{"compound": "cubic silver copper iodide Ag₃CuI₄", "space_group": "#215", "system": "+1.6% biaxial strain in the (110) plane", "method": "GFN1-xTB (tight binding)", "electron effective mass m* [m0]": 0.31}